At the HSE06-D3//r2SCAN+rVV10 level, CO adsorbed on hydroxylated α-quartz SiO2(0001) with 9.7 geminal OH groups per nm² (coverage 0.70 per nm², intact) (remark: the same calculation in r2SCAN+rVV10 missed its lab check) shows an adsorption energy, negative when adsorption is favourable of -0.16 eV.
At the RPA@PBEsol//r2SCAN+rVV10 level, SiH2Cl2 on Si(100)(2×1) with a single OH and a single H on each dimer, the OH groups aligned on one side of the row (coverage 0.85 per nm², intact) (remark: not checked against measurements) shows an adsorption energy, negative when adsorption is favourable of -0.35 eV.